Relaxed structures from a DFT study of Ti on Si's site near the interface of pseudomorphic Si0.75Ge0.25 on Si(001)

They can include metastable forms and reference structures, such as a clean host or a free molecule. Learned potentials proposed many of the starting structures, and made any amorphous part.

A periodic cell (Ge30Si209Ti, charge +1, net moment 1 μB), relaxed in r2SCAN:
240
Lattice="12.174 0 0 0 12.174 0 0 0 32.9198" pbc="T T T"
Si 7.914 0.598 0.69
Si 11.563 1.852 0.695
Si 3.038 3.031 0.713
Si 6.68 4.285 0.692
Ge 10.343 5.473 0.717
Si 1.829 6.683 0.711
Si 5.469 7.924 0.708
Ge 9.121 9.133 0.716
Ge 0.628 10.308 0.693
Si 4.268 11.564 0.717
Ge 0.013 0.024 2.088
Si 3.659 1.214 2.082
Ge 7.31 2.442 2.084
Si 10.968 3.631 2.107
Si 2.407 4.849 2.063
Si 6.105 6.107 2.057
Si 9.75 7.308 2.12
Si 1.23 8.479 2.109
Si 4.857 9.737 2.088
Si 8.473 10.977 2.089
Ge 4.249 5.495 3.439
Si 7.911 6.709 3.438
Si 1.863 0.609 3.468
Si 5.47 1.796 3.462
Si 9.162 3.027 3.477
Si 0.603 4.273 3.461
Si 11.58 7.892 3.476
Si 3.04 9.134 3.466
Si 6.67 10.352 3.461
Ge 10.308 11.567 3.496
Si 6.089 0.002 4.839
Si 3.612 7.317 4.84
Si 7.294 8.516 4.79
Si 10.973 9.708 4.827
Si 2.466 10.972 4.824
Si 9.721 1.241 4.893
Ge 1.21 2.433 4.868
Ge 4.87 3.625 4.875
Ge 8.532 4.876 4.852
Si 0.004 6.076 4.856
Si 7.889 0.637 6.223
Si 10.382 5.462 6.25
Si 1.823 6.681 6.223
Ge 5.48 7.882 6.203
Ge 9.134 9.081 6.199
Ge 0.619 10.364 6.22
Si 4.261 11.614 6.199
Si 11.535 1.824 6.269
Si 3.031 3.047 6.281
Si 6.708 4.25 6.26
Si -0.001 0.024 7.638
Si 3.657 1.223 7.617
Si 7.305 2.436 7.618
Si 10.958 3.649 7.638
Si 2.431 4.876 7.62
Si 6.08 6.05 7.621
Si 9.72 7.249 7.611
Si 1.211 8.498 7.58
Ge 4.882 9.785 7.594
Ge 8.538 10.972 7.614
Si 1.833 0.623 8.983
Si 5.479 1.851 8.976
Si 9.125 3.029 8.996
Si 0.617 4.263 8.998
Si 4.263 5.442 8.985
Si 7.905 6.647 8.97
Ge 11.552 7.916 8.991
Ge 3.01 9.143 8.995
Si 6.707 10.352 8.998
Si 10.375 11.577 9.021
Ge 6.116 0.023 10.372
Si 9.732 1.214 10.369
Si 1.255 2.447 10.352
Si 4.87 3.642 10.375
Si 8.477 4.842 10.35
Si 0.032 6.08 10.37
Ge 3.662 7.268 10.4
Ge 7.3 8.494 10.371
Si 10.958 9.76 10.402
Si 2.379 10.983 10.37
Ge 11.596 1.797 11.742
Ge 10.33 5.484 11.716
Si 7.947 0.63 11.783
Si 3.052 3.05 11.752
Si 6.681 4.268 11.761
Si 1.817 6.67 11.787
Si 5.5 7.846 11.809
Si 9.123 9.174 11.757
Si 0.609 10.339 11.767
Ge 4.223 11.574 11.759
Si 3.614 1.238 13.142
Si 7.313 2.456 13.118
Si 2.446 4.857 13.103
Si 9.747 7.35 13.082
Si 1.247 8.52 13.117
Si 8.528 10.974 13.149
Ge 10.979 3.661 13.179
Si 5.95 6.004 13.186
Ge 4.868 9.698 13.17
Si 0.014 12.135 13.157
Si 1.832 0.57 14.513
Ge 5.47 1.851 14.527
Si 9.094 3.07 14.522
Si 0.691 4.266 14.517
Si 7.959 6.724 14.474
Ge 11.564 7.946 14.513
Si 6.716 10.364 14.532
Si 10.353 11.559 14.509
Si 3.028 9.079 14.561
Ti 5.835 6.003 15.697
Si 4.807 3.743 15.841
Si 3.64 7.201 15.835
Ge 9.728 1.226 15.904
Ge 1.244 2.417 15.912
Si 8.538 4.884 15.909
Ge 0.033 6.072 15.92
Si 7.321 8.545 15.904
Si 10.942 9.774 15.914
Si 2.424 10.929 15.889
Si 6.077 12.16 15.911
Si 7.884 0.584 17.282
Si 11.568 1.831 17.306
Si 3.094 3.06 17.292
Si 6.716 4.209 17.323
Si 10.343 5.476 17.303
Si 1.879 6.709 17.306
Si 5.452 7.984 17.311
Si 9.139 9.127 17.286
Si 0.603 10.356 17.273
Si 4.239 11.567 17.252
Si 3.651 1.214 18.638
Si 9.752 7.309 18.649
Si 1.216 8.531 18.637
Si 12.172 12.172 18.648
Si 7.311 2.382 18.685
Si 10.952 3.65 18.657
Si 2.437 4.866 18.652
Si 6.09 6.099 18.658
Si 4.841 9.795 18.68
Si 8.514 10.95 18.651
Si 1.824 0.611 20.005
Si 5.458 1.819 20.02
Si 9.136 3.043 20.023
Si 0.609 4.265 20.011
Si 4.255 5.478 20.012
Si 7.928 6.705 20.007
Si 11.576 7.917 20.01
Si 3.024 9.129 20.02
Si 6.699 10.349 20.02
Si 10.348 11.56 20.006
Si 6.087 0.001 21.382
Si 9.738 1.207 21.375
Si 1.214 2.435 21.368
Si 4.87 3.655 21.377
Si 8.515 4.869 21.373
Si 0.001 6.089 21.371
Si 3.653 7.306 21.376
Si 7.298 8.52 21.377
Si 10.955 9.738 21.371
Si 2.433 10.966 21.375
Si 7.914 0.606 22.738
Si 11.565 1.825 22.732
Si 3.038 3.046 22.73
Si 6.694 4.26 22.737
Si 10.347 5.48 22.729
Si 1.825 6.696 22.734
Si 5.475 7.912 22.738
Si 9.13 9.129 22.733
Si 0.606 10.349 22.732
Si 4.257 11.566 22.737
Si 12.172 0 24.095
Si 3.65 1.222 24.093
Si 7.304 2.433 24.096
Si 10.953 3.652 24.09
Si 2.432 4.87 24.094
Si 6.085 6.086 24.097
Si 9.737 7.302 24.093
Si 1.216 8.524 24.093
Si 4.869 9.74 24.095
Si 8.52 10.953 24.097
Si 1.824 0.612 25.453
Si 5.476 1.825 25.453
Si 9.13 3.041 25.454
Si 0.605 4.262 25.452
Si 4.258 5.477 25.454
Si 7.913 6.693 25.455
Si 11.563 7.913 25.453
Si 3.041 9.132 25.453
Si 6.694 10.346 25.456
Si 10.347 11.565 25.456
Si 6.083 -0.001 26.814
Si 9.738 1.217 26.818
Si 1.215 2.438 26.815
Si 4.868 3.651 26.813
Si 8.518 4.865 26.815
Si 12.171 6.087 26.815
Si 3.65 7.305 26.81
Si 7.305 8.519 26.814
Si 10.956 9.738 26.815
Si 2.434 10.96 26.812
Si 7.908 0.608 28.174
Si 11.566 1.828 28.177
Si 3.043 3.045 28.174
Si 6.691 4.257 28.175
Si 10.344 5.474 28.174
Si 1.826 6.697 28.172
Si 5.477 7.909 28.168
Si 9.129 9.131 28.175
Si 0.61 10.349 28.172
Si 4.258 11.566 28.176
Si 0.004 0 29.532
Si 3.651 1.22 29.537
Si 7.298 2.431 29.538
Si 10.955 3.652 29.542
Si 2.436 4.872 29.532
Si 6.078 6.083 29.532
Si 9.733 7.3 29.53
Si 1.22 8.524 29.533
Si 4.871 9.734 29.527
Si 8.52 10.958 29.536
Si 1.827 0.608 30.897
Si 5.473 1.826 30.905
Si 9.124 3.038 30.896
Si 0.615 4.263 30.895
Si 4.255 5.479 30.901
Si 7.902 6.695 30.887
Si 11.563 7.907 30.882
Si 3.053 9.124 30.892
Si 6.69 10.348 30.892
Si 10.351 11.572 30.889
Si 8.495 4.865 32.242
Si 0.018 6.096 32.249
Si 7.275 8.514 32.245
Si 10.953 9.734 32.224
Si 2.472 10.959 32.243
Si 9.742 1.217 32.262
Si 1.219 2.436 32.258
Si 4.856 3.652 32.267
Si 3.649 7.303 32.269
Si 6.086 12.17 32.261

A periodic cell (Ge30Si209Ti), relaxed in r2SCAN:
240
Lattice="12.174 0 0 0 12.174 0 0 0 32.9198" pbc="T T T"
Si 7.914 0.603 0.691
Si 11.563 1.859 0.695
Si 3.037 3.037 0.713
Si 6.678 4.29 0.693
Ge 10.342 5.481 0.716
Si 1.828 6.69 0.712
Si 5.467 7.931 0.709
Ge 9.12 9.139 0.715
Ge 0.627 10.314 0.694
Si 4.267 11.57 0.717
Ge 0.012 0.033 2.09
Si 3.656 1.222 2.083
Ge 7.307 2.448 2.085
Si 10.968 3.642 2.107
Si 2.406 4.857 2.064
Si 6.103 6.115 2.057
Si 9.749 7.316 2.12
Si 1.229 8.488 2.11
Si 4.853 9.745 2.089
Si 8.472 10.983 2.09
Ge 4.245 5.51 3.441
Si 7.906 6.723 3.437
Si 1.86 0.622 3.471
Si 5.464 1.809 3.464
Si 9.159 3.043 3.474
Si 0.601 4.287 3.462
Si 11.577 7.906 3.477
Si 3.035 9.149 3.471
Si 6.665 10.367 3.461
Ge 10.304 11.58 3.497
Si 6.08 0.016 4.842
Ge 8.526 4.892 4.85
Si 3.607 7.334 4.844
Si 7.287 8.532 4.788
Si 10.971 9.723 4.83
Si 2.459 10.988 4.832
Si 9.715 1.259 4.889
Ge 1.206 2.449 4.872
Ge 4.866 3.641 4.877
Si 0.003 6.092 4.858
Si 7.878 0.668 6.217
Si 10.376 5.479 6.245
Si 1.818 6.704 6.231
Ge 5.473 7.904 6.208
Ge 9.125 9.105 6.195
Ge 0.611 10.387 6.232
Si 4.253 11.635 6.208
Si 11.527 1.841 6.267
Si 3.027 3.07 6.284
Si 6.702 4.273 6.262
Si 12.157 0.049 7.648
Si 3.65 1.249 7.624
Si 7.296 2.464 7.622
Si 10.943 3.664 7.632
Si 2.424 4.9 7.626
Si 6.073 6.075 7.625
Si 9.714 7.271 7.599
Si 1.204 8.52 7.594
Ge 4.876 9.804 7.605
Ge 8.534 11.007 7.6
Si 1.818 0.665 8.983
Si 5.468 1.891 8.983
Si 9.116 3.053 9.002
Si 0.604 4.272 8.987
Si 4.26 5.458 8.995
Si 7.909 6.656 8.963
Ge 11.531 7.953 8.991
Ge 2.996 9.19 9.019
Si 6.704 10.408 8.99
Si 10.35 11.609 9.031
Si 12.131 6.08 10.338
Ge 7.383 8.557 10.322
Ge 6.117 0.071 10.379
Si 9.704 1.241 10.391
Si 1.236 2.475 10.365
Si 4.86 3.671 10.4
Si 8.478 4.865 10.36
Ge 3.662 7.297 10.407
Si 10.931 9.793 10.406
Si 2.37 11.042 10.382
Si 1.72 6.67 11.744
Si 5.588 7.941 11.748
Si 0.59 10.379 11.749
Si 7.917 0.682 11.825
Ge 11.576 1.815 11.752
Si 3.011 3.118 11.759
Si 6.67 4.336 11.764
Ge 10.305 5.516 11.757
Si 9.143 9.189 11.813
Ge 4.212 11.668 11.764
Si 1.22 8.571 13.097
Si 3.601 1.329 13.178
Si 7.274 2.531 13.158
Ge 10.954 3.666 13.197
Si 2.509 4.908 13.202
Si 6.017 6.081 13.213
Si 9.698 7.346 13.162
Ge 4.872 9.793 13.157
Si 8.501 11.006 13.174
Si 12.171 12.15 13.172
Ti 3.713 7.111 13.379
Si 1.826 0.583 14.519
Si 0.67 4.266 14.509
Si 7.877 6.729 14.519
Ge 11.576 7.933 14.524
Si 10.343 11.565 14.531
Ge 5.385 2.103 14.6
Si 9.076 3.101 14.551
Si 3.016 9.102 14.591
Si 6.695 10.425 14.582
Si 3.954 6.434 15.814
Si 6.035 0.114 15.913
Ge 9.711 1.238 15.917
Ge 1.248 2.428 15.935
Si 8.495 4.913 15.927
Ge 0.058 6.054 15.947
Si 7.279 8.536 15.915
Si 10.943 9.763 15.922
Si 2.43 10.95 15.918
Si 4.764 4.026 16.093
Si 2.003 6.575 17.242
Si 5.459 7.74 17.203
Si 7.872 0.594 17.304
Si 11.567 1.817 17.314
Si 10.338 5.459 17.29
Si 9.123 9.112 17.271
Si 0.616 10.312 17.278
Si 4.271 11.526 17.274
Si 3.078 3.026 17.37
Si 6.721 4.267 17.351
Si 9.755 7.291 18.643
Si 1.302 8.444 18.571
Si 4.864 9.626 18.56
Si 8.511 10.93 18.637
Si 0.008 12.144 18.646
Si 3.661 1.162 18.665
Si 7.314 2.416 18.672
Si 10.951 3.639 18.667
Si 2.415 4.815 18.73
Si 6.152 6.08 18.713
Si 1.827 0.577 20.019
Si 5.484 1.794 20.019
Si 9.138 3.015 20.03
Si 4.284 5.451 20.025
Si 11.621 7.878 19.956
Si 3.063 9.1 19.985
Si 6.677 10.282 19.962
Si 10.348 11.537 19.997
Si 0.587 4.23 20.058
Si 7.962 6.687 20.054
Si 10.985 9.702 21.336
Si 6.09 12.12 21.345
Si 9.752 1.183 21.375
Si 1.215 2.397 21.389
Si 4.879 3.624 21.382
Si 8.543 4.844 21.393
Si 0 6.076 21.381
Si 3.665 7.283 21.369
Si 7.319 8.51 21.381
Si 2.446 10.92 21.36
Si 7.915 0.567 22.716
Si 11.569 1.791 22.747
Si 3.047 3.02 22.735
Si 6.706 4.235 22.738
Si 10.36 5.462 22.75
Si 1.836 6.68 22.73
Si 5.488 7.894 22.732
Si 9.157 9.114 22.72
Si 0.618 10.32 22.721
Si 4.268 11.538 22.722
Si 3.66 1.192 24.087
Si 7.313 2.4 24.083
Si 10.969 3.629 24.099
Si 2.439 4.851 24.09
Si 6.093 6.066 24.093
Si 9.742 7.29 24.096
Si 1.222 8.502 24.093
Si 4.878 9.719 24.091
Si 8.541 10.934 24.09
Si 0.009 12.141 24.096
Si 5.485 1.805 25.447
Si 9.135 3.02 25.448
Si 4.265 5.462 25.45
Si 3.048 9.118 25.45
Si 6.707 10.329 25.446
Si 1.834 0.59 25.451
Si 0.618 4.245 25.457
Si 7.917 6.681 25.454
Si 11.569 7.899 25.455
Si 10.357 11.548 25.459
Si 9.748 1.204 26.818
Si 1.227 2.42 26.814
Si 4.875 3.634 26.806
Si 8.523 4.849 26.809
Si 0.003 6.073 26.815
Si 3.655 7.291 26.808
Si 7.309 8.507 26.813
Si 10.962 9.723 26.819
Si 2.442 10.943 26.813
Si 6.094 12.156 26.809
Si 7.915 0.598 28.172
Si 11.573 1.821 28.177
Si 3.052 3.034 28.172
Si 6.695 4.247 28.171
Si 10.346 5.463 28.171
Si 1.83 6.689 28.171
Si 5.48 7.901 28.167
Si 9.132 9.121 28.176
Si 0.615 10.34 28.173
Si 4.266 11.556 28.173
Si 3.658 1.212 29.536
Si 7.302 2.423 29.535
Si 10.96 3.646 29.541
Si 2.44 4.864 29.529
Si 6.081 6.075 29.529
Si 9.735 7.291 29.529
Si 1.224 8.517 29.533
Si 4.875 9.727 29.527
Si 8.524 10.951 29.536
Si 0.009 12.168 29.532
Si 1.831 0.607 30.896
Si 5.477 1.824 30.905
Si 9.126 3.036 30.895
Si 0.618 4.263 30.894
Si 4.257 5.477 30.9
Si 7.902 6.692 30.887
Si 11.564 7.905 30.88
Si 3.054 9.123 30.892
Si 6.693 10.346 30.892
Si 10.353 11.571 30.889
Si 8.495 4.864 32.242
Si 0.02 6.097 32.248
Si 7.276 8.514 32.245
Si 10.954 9.734 32.224
Si 2.473 10.96 32.243
Si 9.743 1.218 32.263
Si 1.221 2.437 32.257
Si 4.857 3.652 32.266
Si 3.65 7.303 32.268
Si 6.087 12.169 32.262

A periodic cell (Ge30Si209Ti), relaxed in r2SCAN:
240
Lattice="12.174 0 0 0 12.174 0 0 0 32.9198" pbc="T T T"
Si 7.922 0.604 0.691
Si 11.571 1.857 0.694
Si 3.046 3.034 0.714
Si 6.69 4.292 0.694
Ge 10.353 5.482 0.719
Si 1.837 6.686 0.712
Si 5.478 7.928 0.712
Ge 9.13 9.139 0.717
Ge 0.637 10.311 0.692
Si 4.279 11.566 0.719
Ge 0.028 0.03 2.086
Si 3.673 1.219 2.082
Ge 7.327 2.452 2.086
Si 10.984 3.639 2.106
Si 2.421 4.854 2.066
Si 6.121 6.114 2.063
Si 9.767 7.318 2.125
Si 1.242 8.483 2.11
Si 4.873 9.741 2.094
Si 8.486 10.985 2.09
Ge 4.264 5.501 3.443
Si 7.931 6.716 3.444
Si 1.877 0.614 3.467
Si 5.486 1.806 3.459
Si 9.183 3.038 3.48
Si 0.618 4.279 3.463
Si 11.597 7.906 3.485
Si 3.052 9.137 3.467
Si 6.691 10.355 3.468
Ge 10.323 11.575 3.493
Si 6.11 0.014 4.833
Si 3.631 7.325 4.844
Si 7.327 8.522 4.803
Si 10.992 9.728 4.836
Si 2.478 10.976 4.823
Si 9.753 1.252 4.89
Ge 1.232 2.439 4.87
Ge 4.889 3.631 4.879
Ge 8.56 4.886 4.859
Si 0.026 6.084 4.859
Si 7.921 0.643 6.208
Si 1.842 6.693 6.228
Ge 5.504 7.892 6.203
Ge 9.172 9.081 6.223
Ge 0.633 10.393 6.236
Si 4.277 11.626 6.184
Si 11.564 1.833 6.279
Si 3.049 3.057 6.286
Si 6.732 4.257 6.258
Si 10.413 5.47 6.262
Si 3.67 1.223 7.611
Si 7.342 2.436 7.601
Si 11 3.658 7.649
Si 2.455 4.889 7.627
Si 6.109 6.059 7.617
Si 9.778 7.25 7.645
Si 1.219 8.515 7.577
Ge 4.91 9.807 7.579
Ge 8.567 10.989 7.612
Si 0.035 0.056 7.677
Si 5.51 1.834 8.936
Si 1.87 0.681 9.039
Si 9.161 3.026 8.983
Si 0.651 4.282 9.026
Si 4.292 5.459 8.981
Si 7.936 6.655 8.966
Ge 3.018 9.193 8.954
Si 6.733 10.37 8.988
Si 10.4 11.575 9.034
Ge 11.619 7.899 9.055
Si 4.921 3.616 10.319
Si 8.535 4.843 10.33
Ge 3.67 7.331 10.337
Ge 6.131 0.03 10.373
Si 9.761 1.219 10.372
Si 1.346 2.534 10.434
Ge 7.337 8.518 10.351
Si 10.97 9.755 10.427
Si 2.393 11 10.377
Si 0.142 6.069 10.468
Ge 11.641 1.8 11.737
Si 6.717 4.256 11.687
Ge 10.35 5.534 11.723
Si 5.503 7.883 11.726
Si 7.965 0.636 11.786
Si 3.176 3.193 11.834
Si 9.135 9.15 11.78
Si 0.625 10.33 11.776
Ge 4.23 11.591 11.769
Si 1.992 6.628 11.874
Si 5.759 5.949 13.005
Si 3.636 1.28 13.133
Si 7.322 2.47 13.107
Ge 10.938 3.655 13.143
Si 9.56 7.286 13.147
Si 1.229 8.484 13.115
Si 8.512 10.963 13.147
Ge 4.855 9.688 13.162
Si 0.019 12.13 13.163
Si 3.311 5.148 13.274
Si 1.842 0.592 14.502
Ge 5.477 1.862 14.538
Si 9.084 3.074 14.543
Si 0.645 4.268 14.463
Si 7.641 6.614 14.453
Ge 11.483 7.908 14.475
Si 6.699 10.345 14.537
Si 10.344 11.546 14.505
Si 2.991 9.078 14.562
Ti 2.612 4.929 15.708
Ge 9.703 1.209 15.899
Ge 1.182 2.395 15.939
Si 4.827 3.76 15.862
Si 8.423 4.886 15.88
Ge 12.103 6.062 15.949
Si 3.64 7.222 15.857
Si 7.236 8.478 15.869
Si 10.909 9.744 15.903
Si 2.421 10.943 15.882
Si 6.076 12.156 15.903
Si 9.075 9.097 17.24
Si 0.576 10.362 17.243
Si 7.862 0.583 17.297
Si 11.518 1.817 17.332
Si 6.633 4.244 17.279
Si 10.237 5.459 17.298
Si 5.411 7.901 17.256
Si 4.243 11.54 17.251
Si 3.087 2.965 17.352
Si 1.788 6.779 17.355
Si 7.273 2.427 18.638
Si 6.059 6.09 18.627
Si 9.693 7.306 18.643
Si 4.847 9.727 18.633
Si 8.485 10.922 18.629
Si 3.657 1.142 18.691
Si 10.893 3.649 18.655
Si 2.416 4.866 18.653
Si 1.169 8.59 18.688
Si 12.142 12.153 18.654
Si 1.792 0.59 20.018
Si 5.473 1.818 20.026
Si 9.085 3.026 20.02
Si 0.567 4.259 19.99
Si 4.249 5.479 20.006
Si 7.873 6.696 20.007
Si 11.518 7.91 20.012
Si 3.033 9.14 20.017
Si 6.667 10.335 20.005
Si 10.309 11.539 20.001
Si 9.713 1.198 21.366
Si 1.192 2.434 21.358
Si 4.846 3.649 21.371
Si 8.492 4.867 21.365
Si 12.153 6.086 21.363
Si 3.627 7.301 21.369
Si 7.275 8.517 21.374
Si 10.923 9.733 21.38
Si 2.414 10.951 21.388
Si 6.074 12.159 21.377
Si 7.896 0.597 22.738
Si 11.542 1.818 22.721
Si 3.018 3.042 22.725
Si 6.674 4.258 22.732
Si 10.325 5.472 22.722
Si 1.803 6.693 22.729
Si 5.454 7.909 22.733
Si 9.101 9.123 22.739
Si 0.582 10.339 22.736
Si 4.245 11.563 22.737
Si 3.635 1.219 24.09
Si 7.289 2.43 24.09
Si 10.939 3.647 24.084
Si 2.416 4.868 24.089
Si 6.069 6.084 24.093
Si 9.723 7.296 24.091
Si 1.198 8.517 24.095
Si 4.852 9.736 24.095
Si 8.505 10.95 24.102
Si 12.158 12.173 24.091
Si 5.463 1.824 25.45
Si 9.117 3.039 25.45
Si 0.592 4.258 25.448
Si 1.811 0.609 25.451
Si 4.244 5.475 25.45
Si 7.899 6.689 25.452
Si 11.548 7.908 25.454
Si 3.027 9.129 25.453
Si 6.679 10.343 25.457
Si 10.335 11.564 25.456
Si 6.074 -0.001 26.813
Si 9.73 1.218 26.816
Si 1.208 2.437 26.812
Si 4.86 3.65 26.811
Si 8.51 4.863 26.813
Si 12.163 6.084 26.814
Si 3.642 7.303 26.809
Si 7.298 8.517 26.813
Si 10.949 9.738 26.814
Si 2.426 10.958 26.812
Si 7.902 0.608 28.173
Si 11.56 1.829 28.176
Si 3.038 3.044 28.172
Si 6.685 4.256 28.174
Si 10.337 5.473 28.173
Si 1.819 6.696 28.171
Si 5.472 7.908 28.167
Si 9.124 9.131 28.174
Si 0.604 10.348 28.172
Si 4.251 11.566 28.175
Si 0.004 0.002 29.532
Si 3.65 1.222 29.537
Si 7.297 2.433 29.538
Si 10.954 3.654 29.542
Si 2.435 4.873 29.532
Si 6.078 6.084 29.532
Si 9.733 7.302 29.529
Si 1.22 8.525 29.533
Si 4.872 9.735 29.526
Si 8.519 10.96 29.535
Si 1.829 0.609 30.898
Si 5.474 1.828 30.906
Si 9.124 3.042 30.897
Si 0.616 4.265 30.894
Si 4.257 5.48 30.902
Si 7.904 6.698 30.887
Si 11.564 7.909 30.881
Si 3.055 9.125 30.892
Si 6.692 10.35 30.892
Si 10.351 11.574 30.889
Si 8.503 4.872 32.243
Si 0.025 6.1 32.248
Si 7.282 8.518 32.247
Si 10.959 9.738 32.224
Si 2.48 10.961 32.244
Si 6.092 0 32.262
Si 9.748 1.221 32.262
Si 1.226 2.44 32.257
Si 4.864 3.657 32.269
Si 3.656 7.306 32.271
